Compound, System, Functional, Remark, Shortest Sn-Sn distance in the cluster [angstrom], Nearest-neighbor distance to a surface N atom [angstrom], Overall charge state of the cluster from Bader charge analysis [e], "ms of the cluster (Hirshfeld, net) [μ_B]", Adhesion energy relative to the free cluster frozen in its supported geometry (positive = bound) [eV]
Sn3 on θ-TaN(0001) terminated by a full NH layer in place of the next N, minimum-energy piled-up or vertical arrangement, PBEsol, an idealized termination, 2.72, 2.20, 0.95, 0.0, 0.98